Ra2AmMoO6 in Fmmm / DFT-HSE06 / computed smallest direct gap 1.19 eV